First-principles data

Q: What does B3LYP-D4/C-PCM give for the intermediate formed during F⁻-induced Mo–O scission of the MoO3 model cluster MoO2(OH)-OMoO2OH in water (3 further explicit waters, etchant at 1 mol/L, a path on which the metal first binds the new group; at this point: with the bond whole and a new group other than water on the metal)?
A: The entering group–reaction centre–leaving group bond angle is 152 degrees.